DFT results

With DFT (r2SCAN), we obtain for Cd2ZnSe3 (cadmium zinc selenide) (No. 44) a volume per atom of 27 Å³/atom.

Calculations on the (100) surface of Ti5Cu (Cmmm) (6.0 Å film) with HSE12 yield a WF of 3.8 eV.

Calculations on Os7Ru2As6 (osmium ruthenium arsenide) (No. 146) with DFT-LDA (remark: doubtful: it includes the strain energy of another functional's geometry) yield a formation energy per atom of 0.5 eV/atom.

Calculations on the (100) surface of Mg2Ru2P (P4/mbm) (9.0 Å film) with DFT-LDA (remark: doubtful: it includes the strain energy of another functional's geometry) yield a surface formation energy of 2.2 J/m^2.

Calculations on the (11-20) surface plane of In2Ga2AsSb3 (No. 156) (film thickness 8.8 Å) with DFT-LDA yield an EA of 4.0 eV.

With rev-vdW-DF2, we obtain for the (010) surface plane of HfNiP (hafnium nickel phosphide) (No. 62) (film thickness 3.7 Å) an electronic DOS in a window of about ±0.2 eV centered on the Fermi energy of 0.743 states/eV per atom.

With DFT (PBEsol), we obtain for Ca2NbN3 (C2/c) a static dielectric constant of 74.

Calculations on the (100) surface of Ag2GaBO4 (I-4) (9.7 Å film) with HSE03 yield a VBM depth below vacuum of 5.9 eV.